Computed values

* tetragonal CuNa2AsSe4 (I-42m, tetragonal): MACE-MPA-0 (machine-learned potential) (remark: doubtful: the cell is unstable against strain in DFT) second-order elastic constant C44 4.01 GPa, νH 0.386, polycrystalline longitudinal elastic wave velocity vl 3.168 km/s, transverse wave speed cT in a polycrystalline solid 1.368 km/s, Debye temperature from elastic constants 152.2 K
* cubic ZnCu2Ti (Fm-3m, cubic), on the lattice of ZrCu2Zn: LDA second-order elastic constant C44 76.23 GPa, νH 0.307
* rhombohedral InYS2 (R3m, rhombohedral): MACE-MPA-0 (machine-learned potential) second-order elastic constant C44 9.91 GPa, νH 0.260, polycrystalline longitudinal elastic wave velocity vl 3.465 km/s, transverse wave speed cT in a polycrystalline solid 1.972 km/s, Debye temperature from elastic constants 219.6 K
* Mg4PdSn (I422): PET-OMat-S (machine-learned potential) second-order elastic constant C44 16.20 GPa, νH 0.373, polycrystalline longitudinal elastic wave velocity vl 4.296 km/s, transverse wave speed cT in a polycrystalline solid 1.933 km/s, Debye temperature from elastic constants 233.6 K
* hexagonal MoTa5N6 (P-6, hexagonal): PET-OMAD-S (machine-learned potential) second-order elastic constant C44 195.5 GPa, νH 0.265, polycrystalline longitudinal elastic wave velocity vl 6.238 km/s, transverse wave speed cT in a polycrystalline solid 3.527 km/s, Debye temperature from elastic constants 523.2 K
* trigonal Ca2GeSe3 (P-3m1, trigonal): PET-OMAD-S (machine-learned potential) second-order elastic constant C44 45.32 GPa, νH 0.236, polycrystalline longitudinal elastic wave velocity vl 4.664 km/s, transverse wave speed cT in a polycrystalline solid 2.743 km/s, Debye temperature from elastic constants 312.6 K
* Y2ZrN3 (P-3m1): PET-OMAD-S (machine-learned potential) second-order elastic constant C44 149.7 GPa, νH 0.221, polycrystalline longitudinal elastic wave velocity vl 7.696 km/s, transverse wave speed cT in a polycrystalline solid 4.604 km/s, Debye temperature from elastic constants 640.4 K
* CsLuSSe (R3m): PET-OMAD-S (machine-learned potential) second-order elastic constant C44 23.31 GPa, νH 0.281, polycrystalline longitudinal elastic wave velocity vl 3.355 km/s, transverse wave speed cT in a polycrystalline solid 1.852 km/s, Debye temperature from elastic constants 201.3 K
* tetragonal PdPtCo2 (P4/mmm, tetragonal): SevenNet-0 (machine-learned potential) second-order elastic constant C44 83.29 GPa, νH 0.346, polycrystalline longitudinal elastic wave velocity vl 4.647 km/s, transverse wave speed cT in a polycrystalline solid 2.253 km/s, Debye temperature from elastic constants 316.7 K
* tetragonal CuNi2Ta (P4/mmm, tetragonal): MACE-MPA-0 (machine-learned potential) (remark: doubtful: the cell is unstable against strain in DFT) second-order elastic constant C44 81.07 GPa, νH 0.408
* Y2SiTe (I41/amd): MACE-MPA-0 (machine-learned potential) second-order elastic constant C44 25.69 GPa, νH 0.231, polycrystalline longitudinal elastic wave velocity vl 4.654 km/s, transverse wave speed cT in a polycrystalline solid 2.754 km/s, Debye temperature from elastic constants 300.5 K
* rhombohedral Ba3WO6 (tribarium tungstate) (R-3, rhombohedral): PBEsol second-order elastic constant C44 18.45 GPa, frequency of the highest optical mode at Γ in the computed cell 754.0 cm⁻¹, νH 0.379, polycrystalline longitudinal elastic wave velocity vl 4.355 km/s, transverse wave speed cT in a polycrystalline solid 1.924 km/s, Debye temperature from elastic constants 246.4 K
* tetragonal Al5Cu4Ru (P4/mmm, tetragonal): MACE-MPA-0 (machine-learned potential) second-order elastic constant C44 75.97 GPa, νH 0.324, polycrystalline longitudinal elastic wave velocity vl 5.827 km/s, transverse wave speed cT in a polycrystalline solid 2.972 km/s, Debye temperature from elastic constants 418.7 K
* trigonal Al3Cu2Rh (P-3m1, trigonal): PET-MAD-S 1.6 (machine-learned potential) second-order elastic constant C44 54.55 GPa, νH 0.296, polycrystalline longitudinal elastic wave velocity vl 5.841 km/s, transverse wave speed cT in a polycrystalline solid 3.143 km/s, Debye temperature from elastic constants 444.7 K
* rhombohedral MgCaSe2 (R-3m, rhombohedral): PET-OMAD-S (machine-learned potential) second-order elastic constant C44 38.27 GPa, νH 0.230, polycrystalline longitudinal elastic wave velocity vl 4.944 km/s, transverse wave speed cT in a polycrystalline solid 2.927 km/s, Debye temperature from elastic constants 341.4 K
* Ti3MoCu2 (P4/mmm): PET-OMat-S (machine-learned potential) second-order elastic constant C44 37.99 GPa, νH 0.367, polycrystalline longitudinal elastic wave velocity vl 5.215 km/s, transverse wave speed cT in a polycrystalline solid 2.387 km/s, Debye temperature from elastic constants 324.4 K